Calculated properties

Compound & Space group & System & Functional & Remark & Result & lab value \\
\hline
Sr2PdZnSb2 & P-6m2 & - & r2SCAN+rVV10 & - & formation energy -0.89 eV per atom & - \\
K2ZrP2 & Ibam & - & r2SCAN+rVV10 & - & mass density 2.43 g/cc; decomposition energy ΔE$_{d}$ (compound minus competing phases) 50 meV/atom; cohesive energy of the solid 3.83 eV per atom & - \\
Cs$_{3}$Tl$_{5}$ & C2/c & - & r2SCAN+rVV10 & - & mass density 6.97 g/cc; decomposition energy ΔE$_{d}$ (compound minus competing phases) 39 meV/atom; cohesive energy of the solid 1.93 eV per atom; electronic density of states at the Fermi level N(E$_{F}$) 0.28 per eV per atom & - \\
Mg$_{3}$Pd$_{2}$AuH$_{3}$ & P$\bar{4}$m2 & - & r²SCAN & - & total magnetic moment per atom 0.00 Bohr magnetons per atom & - \\
Na$_{2}$SnI$_{4}$ & P$\bar{1}$ & - & r²SCAN & - & mass density 4.09 g/cc; decomposition energy ΔE$_{d}$ (compound minus competing phases) 20 meV/atom; cohesive energy of the solid 2.55 eV per atom & - \\
YCuTe2 & P3m1 & - & HSE & - & average volume per atom 28.6 Å³ per atom & - \\
Y3PdC & Cmcm & compare: mixture & GGA-PBEsol & - & volume calculated with the PBEsol functional 21.09 Å³ per atom; E$_{f}$ (PBEsol) -0.495 eV per atom & - \\
orthorhombic SiSe2 & Ibam & - & the Bethe-Salpeter equation (on r2SCAN's bands) & - & singlet–triplet energy gap ΔE$_{ST}$ 177.3 meV; BSE-calculated electron–hole binding energy of the lowest-lying spin-singlet exciton 0.543 eV & - \\
LiSbSe2 & Cm & - & r2SCAN+rVV10 & - & formation energy -0.71 eV per atom & - \\
RbGeCl$_{3}$ & R3m & - & GGA-PBEsol & - & total magnetic moment per atom 0.00 Bohr magnetons per atom & - \\
AlNb2O2(PO4)3 & P1 & - & r²SCAN & - & average volume per atom 16.1 Å³ per atom & - \\
Ga$_{3}$AsSe$_{2}$ & P3m1 & - & r2SCAN+D4 & - & minimum energy spacing between the highest and second-highest valence bands near the band edge 0.26 eV; lowest hole effective mass in any crystal direction 0.11 m_0; highest hole effective mass in any crystal direction 1.51 m_0; VB1–VB2 splitting at the VBM 0.36 eV; energy separation between the CBM and the opposite-spin conduction band edge 0.00 eV; abs(E$_{v}$↑ − E$_{v}$↓) 0.00 eV & - \\
Cs2LiAlCl6 & Fm-3m & - & GGA-PBEsol & - & mass density 3.43 g/cc & - \\
KrCl$_{2}$ & Ibam & - & r2SCAN+D3 & - & total magnetic moment per atom 0.00 Bohr magnetons per atom & - \\
NaAsS$_{2}$ & C2/c & - & r²SCAN & - & electronic dielectric constant 6.48; lowest optical phonon frequency at Γ 39 cm⁻¹; frequency of the highest optical mode at the Γ point (LO–TO splitting included) 385 cm⁻¹ & - \\
ScSn & I4$_{1}$/amd & - & r2SCAN, from the optical spectrum & - & free-carrier plasma energy 2.48 eV & - \\
Mg$_{2}$PdAg & Fm$\bar{3}$m & - & r²SCAN & - & average volume per atom 16.8 Å³ per atom & - \\
K2Ti4O9 & C2/m & window: 120 400 & r²SCAN & - & wavenumber of the most intense Raman band in the 120–400 cm⁻¹ region 293 cm⁻¹; dS/dΩ of the strongest Raman line within 120–400 cm⁻¹ 170.4 10⁻⁹ per cm and steradian; Raman efficiency summed over all non-longitudinal modes between 120 and 400 cm⁻¹ 752.4 10⁻⁹ per cm and steradian; integrated intensity of the strongest Raman peak between 120 and 400 cm⁻¹ relative to the whole spectrum 10 %; ω$_{max}$(Γ) without LO-TO splitting 923 cm⁻¹ & - \\
Zn(OH)$_{2}$ & P$\bar{3}$m1 & - & rev-vdW-DF2 & - & formation energy -1.19 eV per atom & Zn(OH)2 (ε, P212121): formation enthalpy -1.3247 eV/atom (298 K) \\
Rb$_{2}$OTe & P31m & - & r2SCAN with independent particles and HSE06's gap, at long wavelengths & - & static birefringence Δn (IPA) 0.046; independent-particle refractive index in the long-wavelength limit 1.95 & - \\
Ag$_{2}$AlBS$_{4}$ & I$\bar{4}$2m & - & r²SCAN & - & mass density 4.24 g/cc; decomposition energy ΔE$_{d}$ (compound minus competing phases) 95 meV/atom; cohesive energy of the solid 3.96 eV per atom & - \\
Cu$_{2}$HgI$_{4}$ & P$\bar{4}$2m & - & r²SCAN & - & mass density 5.89 g/cc; decomposition energy ΔE$_{d}$ (compound minus competing phases) 6 meV/atom; cohesive energy of the solid 2.17 eV per atom & Cu2HgI4 (α (high-temperature, disordered sphalerite-like), F-43m): density 6.009 g/cm³ \\
NaCaScBr6 & P312 & - & r2SCAN+rVV10 & - & formation energy -2.03 eV per atom & - \\
Sc$_{3}$ZrSb$_{2}$ & I4/mmm & - & r²SCAN & the magnetic order is undecided & maximum atomic magnetic moment μ$_{max}$ 0.29 μ_B; volume magnetization μ$_{0M}$ 0.03 T; magnitude of the spin polarization at the Fermi level 2 %; energetic preference for ferromagnetism over the lowest-lying alternative ordering 0.0 meV per magnetic atom & - \\